Calculated properties

Compound & Symmetry & Case & Functional & Remark & Result \\
\hline
AgAuSn$_8$ & C222, no. 21 & (100) plane strained biaxially by +2% & r²SCAN & - & maximum first-shell Au–neighbour separation r$_{max}$ 2.927 Å; lattice strain Δd/d$_0$ of the (100) planes -1.757 % \\
Zn$_8$SeTe$_7$ & P3m1, no. 156 & - & HSE06 & - & unit cell dimension a 4.301 Å; lattice parameter c 28.26 Å; theoretical density 5.485 g/cm^3; mean nearest-neighbour distance 2.622 Å; distance from zinc to the closest atom in its first coordination shell 2.478 Å; maximum first-shell Zn–neighbour separation r$_{max}$ 2.670 Å \\
CaTaO$_3$ & Imma, no. 74 & - & PBEsol & - & heat of formation -2.90 eV atom⁻¹ \\
PbZn$_3$Se$_3$Te & P3m1, no. 156 & - & HISS & - & average electron effective mass 0.90 m_0 \\
Mn$_3$PtP & P$\bar{4}$m2, no. 115 & - & PBEsol+SOC & - & magnetic moment per atom 0.00 μB per atom \\
wurtzite GaSb & P63mc & - & PET-OMAD-S (machine-learned potential) & - & V/N 28.5 Å³/atom \\
WVMo$_2$S$_8$ & P$\bar{6}$m2, no. 187 & - & r2SCAN+D3(BJ) & without LO-TO splitting & highest-frequency Γ mode without LO–TO splitting 472 1/cm \\
MgCd$_2$S$_3$ & P3m1, no. 156 & (0001) plane strained biaxially by -3% & r²SCAN & - & strain energy per atom 13.34 meV/atom; average in-plane stress (tensile positive) -2.969 GPa \\